Ba$_2$SrPbSe$_4$ (space group P2/m), neutral Se-site vacancy (V$_{Se}$) (next to 3 Ba, 2 Pb and 1 Sr), 32-atom cell, from the pure elements
functional: r²SCAN
formation energy: 4.03 eV

tricopper silicide (Cu$_3$Si) (space group Pm$\bar{3}$m), (111) slab, 4.2 Å film
functional: r²SCAN
surface energy: 1.17 J/m2